rev-vdW-DF2//r2SCAN+rVV10 predicts that the reaction HI(g) → I(surface) + 1/2 H2(g) on I/Si(111), coverage 7.8 I nm⁻², adsorbed on the clean 2×2 adatom/rest-atom reconstruction (1.53 nm² supercell) (remark: r2SCAN+rVV10 missed its lab check on metals; a rebuilt layer, which a real surface needn't reach) has a mean reaction energy (from zero up to this coverage) of -1.55 eV.
r²SCAN gives gold in an interstitial position (Au_{i}) in quartz-type germanium dioxide (at the lowest point of the migration energy curve) (remark: a rival form or path lies close; not checked against measurements) a relaxation volume (charge +1, Fermi level at the valence band top) of 20.9 Å³ and a relaxation volume (charge +1, Fermi level at the conduction band bottom) of 27.6 Å³.
PBEsol on HSE06 geometries predicts that a substitutional manganese impurity at the gallium site complexed with a substitutional silicon impurity at the gallium site (MnGa–SiGa) in alpha-gallium nitride (charge +1, spin 2, about Cs symmetry, nucleus: Mn with 4 N at 1.94 to 2.09 Å, part of the defect and with the most spin) (remark: not checked against measurements) has a quadrupole coupling eQVzz/h of ⁵⁵Mn of 36.4 MHz.
r²SCAN predicts that a substitutional oxygen impurity at the nitrogen site complexed with a substitutional titanium impurity at the aluminum site (ON–TiAl) in wurtzite aluminum nitride (P63mc, No. 186) (global-minimum configuration found for each charge state) (remark: not checked against measurements) has a lowest principal value of the elastic dipole (positive if it expands the crystal) (charge -1, Fermi level at the valence band top) of -0.7 eV, a middle principal value of the elastic dipole (positive if it expands the crystal) (charge -1, Fermi level at the valence band top) of 14.7 eV and a highest principal value of the elastic dipole (positive if it expands the crystal) (charge -1, Fermi level at the valence band top) of 15.5 eV.
RPBE//rev-vdW-DF2 gives atomic H on Me-amd/Rh(111) (2.5 Me-amd per nm²) (1.57 nm² cell, Me-amd: N,N'-dimethylacetamidinate) (remark: the same calculation in rev-vdW-DF2 missed its lab check on clean surfaces; the clean surface's cell may differ in width) a change in adsorption energy from the clean surface (positive if weaker) of 0.03 eV.
PBEsol ΔSCF on r2SCAN+rVV10 geometries predicts that a surface N atom (bonded to 2 Si, and to Si of the adsorbate; 0.2 Å below the adsorbate-free surface's top heavy atom) beside intact adsorbed SiH2(NEt2)2 on β-Si3N4 (0001) surface without adsorbates (coverage 0.67 × 10¹⁴ cm⁻²) (remark: its lab check passed, but had no case like this; the surface is metastable, as it has a lower form; partly dissociated, with a bond stretched by over 18%; at best metastable, as a reacted form is lower) has a core-level N 1s binding energy (from the vacuum level of the adsorbate-free surface, calibrated to one measured line) of 403.26 eV and a core-level N 1s binding-energy shift (relative to the substrate's own line) of 0.45 eV.
HSE gives Ge on Al's site next to Si on Al's site in alpha-Al2O3 (R-3c) (charge +1, spin 1/2, about C1 symmetry, nucleus: O with 3 Al at 1.85 to 1.95 Å and 1 Ge at 2.14 Å, 2.14 Å from the atom with the most spin) (remark: this charge is never the stable one) an isotropic ¹⁷O hyperfine coupling a of -64.1 MHz, an axial ¹⁷O hyperfine coupling b (A∥ = a + 2b) of -11.8 MHz, a quadrupole coupling eQVzz/h of ¹⁷O of 2.20 MHz, a field-gradient asymmetry η of 0.55, a net spin on the atom (in its Voronoi cell) of 0.072 electrons and a net s spin on the atom (in its PAW sphere) of 0.007 electrons.
HSE06-D3//r2SCAN+rVV10 gives SiMe3Cl adsorbed on amorphous Ta2O5 with 4.7 OH per nm² (molecular adsorbate, areal density 0.79 nm⁻²) (remark: not checked against measurements; one small patch, and a learned potential made the glass; the surface is metastable, as it has a lower form; at best metastable, as a reacted form is lower in r2SCAN+rVV10) an adsorption energy (negative if bound) of -1.01 eV.
optB86b-vdW on r2SCAN geometries gives K migration by the vacancy mechanism in NiAl (Pm-3m) (on Ni's site, paired with a vacancy of Ni, rich limits set by the pure elements or spontaneous vacancies, ignoring other compounds) (remark: the same calculation in r2SCAN missed its lab check; may not be converged with the cell's size; an upper bound; diffusion in real samples may be far faster) an activation energy of diffusion with equilibrium vacancies (Ni-rich) of 3.37 eV and an activation energy of diffusion with equilibrium vacancies (Al-rich) of 2.31 eV.
r²SCAN gives vanadium (V, which isn't a vacancy) on Si's site next to interstitial F in 4H-SiC (P63mc) (4H polytype, charge +2, on the Si site with 4 C at 1.88 to 1.89 Å) (remark: such values missed their lab check) an initial-state Si 2p binding-energy shift from the perfect crystal (one atom 3.2 Å from the defect's centre, the higher in value of 2 sorts there) of 1.05 eV, an initial-state Si 2p binding-energy shift from the perfect crystal (mean over 3 atoms 3.3 Å from the defect's centre) of 0.58 eV, an initial-state C 1s binding-energy shift from the perfect crystal (one atom 3.6 Å from the defect's centre) of 0.78 eV and an initial-state Si 2p binding-energy shift from the perfect crystal (one atom 5.0 Å from the defect's centre) of 1.13 eV.
r2SCAN ΔSCF on r2SCAN+rVV10 geometries predicts that a surface Ga atom (bonded to H and 3 O; level with the adsorbate-free surface's top heavy atom) beside reacted SiH(NMe2)3 (split into C4H12N2Si (on Ga and O), H (on Ga) and C2H6N (on Ga)) on bare β-Ga2O3(010) (coverage 0.73 per nm²) (remark: its lab check passed, but had no case like this; the surface is metastable, as it has a lower form; its calibration, in a metal, may not carry over; other products may be lower) has a core-level Ga 2p3/2 binding energy (from the vacuum level of the adsorbate-free surface, calibrated to one measured line) of 1122.16 eV.
r2SCAN+rVV10 predicts that a bilayer of boron phosphide on WSSe (S-W-Se from the bottom) sliding from AbA Ba to AbA Cb stacking (stacking order: bottom → top, anions: uppercase, in-plane lattices: strained to match) (remark: not checked against measurements) has a lattice constant of 3.217 Å, a biaxial strain of the WSSe (S-W-Se from the bottom) layer of -0.62 %, a magnitude of the electrostatic potential step across a lone WSSe layer on this lattice of 0.722 V, a biaxial strain of the boron phosphide layer of 0.56 %, a change in the electrostatic potential step (vacuum above minus below) of 87.0 mV and a switchable 2D polarization (half the magnitude of the change in the vertical dipole per area) of 0.385 pC/m.
GGA-PBEsol predicts that CoFe (equiatomic iron-cobalt) (Pm-3m, No. 221) (under (110)[001] shear, all other stress components relaxed) has a lowest phonon frequency (over a small supercell's wavevectors without the translations, negative if imaginary, at 14% shear strain) of 2.97 THz and a lowest phonon frequency (over a small supercell's wavevectors without the translations, negative if imaginary, at 17.5% shear strain) of 1.21 THz.
rev-vdW-DF2 gives a single Au adatom on bare RuAl(110) a distance to the nearest Al atom (at its lowest site) of 2.59 Å, a height above the clean surface's outermost atom (at its lowest site) of 2.12 Å, a Bader charge (at its lowest site) of -0.51 e and a magnitude of its Hirshfeld spin moment (at its lowest site) of 0.00 μB.
r2SCAN on r2SCAN+rVV10 geometries predicts that a surface Hf atom (bonded to 4 O and 2 F, and to N of the adsorbate; 1.0 Å below the adsorbate-free surface's top heavy atom) beside intact adsorbed N2H4 on fluorinated monoclinic HfO2(001) surface with 7.6 bridging F atoms per nm² (coverage 0.95 × 10¹⁴ cm⁻²) (remark: one of several forms of this termination; the surface is metastable, as it has a lower form) has a Bader charge of Hf (ground state) of 2.64 e and a Bader charge of Hf (with the core hole, counting its charge) of 2.81 e.
rev-vdW-DF2 gives SiH2I2* → SiHI2* + H* on I-precovered, Si-terminated TaSi2(10-12) (6.5 I/nm²) (supercell area of 1.53 nm²) (remark: not checked against measurements; the surface itself rearranges; an adsorbed state may be short-lived; it may split as it lands; the layer rearranges into a higher form than its reference, and a lower one may exist; the search may have missed a lower arrangement of the layer) a reaction energy (each species adsorbed separately) of 0.77 eV.